Computed values

crystal; space group; case; theory; result; measured
Bi11O48PSc12; C2; -; r2SCANh; magnetic moment per atom 0.00 Bohr magnetons per atom; -
CrZrSbO6; P42nm; neutral O vacancy; r2SCAN+U; net moment change per monovacancy (ΔM_vac) 0.00 μB; -
B2MgO6Sr2; C2/m; -; an estimate of Ce³⁺'s light (r2SCAN+U ΔSCF and a learned potential's force constants); "estimated Stokes shift for trivalent cerium 0.69 eV; estimated spectral width of each of the two luminescence bands of trivalent cerium at 300 K 333 meV"; -
O6SbTiTl; P312; -; hybrid DFT (HSE06); "theoretical minimum direct band gap 3.21 eV; theoretical fundamental gap including spin–orbit effects 2.95 eV"; -
zirconium molybdenum nitride ZrMoN; P4/nmm; compare: mixture; RPBE; "V0 (RPBE) 13.76 Å^3/atom; energy of formation E_f at the RPBE level -1.012 eV atom⁻¹"; -
kochkarite (Bi4PbTe7); -; -; HSE06+D3; formation energy from the elements -0.29 eV atom⁻¹; formation enthalpy = -0.193 eV/atom
cadmium beryllium oxide CdBeO2; I-42d; -; r2SCANh; magnetic moment per atom 0.00 Bohr magnetons per atom; -
Al7B16Bi8CrO48; P1; -; DFT (r2SCAN); formation energy from the elements -2.41 eV atom⁻¹; -
Nb2CS2; R-3m; -; r2SCAN+D4; incompressibility 69 GPa; -
Cs2V5O13; I4mm; -; r2SCAN+U+rVV10; magnetic moment per atom 0.00 Bohr magnetons per atom; -
zirconium nickel arsenide Zr2NiAs2; P63/mmc; (10-13) surface, without spin polarization; r2SCAN+rVV10; workfunction 4.18 eV; -
Ag2HgSSe3Si; Pmn21; (120) surface; r2SCAN+rVV10; γ_surf 0.32 J m-2; -
Y3VCo8; R3m; -; DFT (r2SCAN); magnetic moment per atom 0.74 Bohr magnetons per atom; -
nickel gold scandium sulfide NiAu8Sc7S16; C2/m; -; r2SCANh; volume 22.2 Å^3/atom; -
Hf2ZnAl3 intermetallic; P63/mmc; (10-13) surface; DFT (r2SCAN); γ_surf 1.93 J m-2; -
zirconium germanide Zr5Ge4; P41212; (110) surface; DFT (r2SCAN); workfunction 4.23 eV; -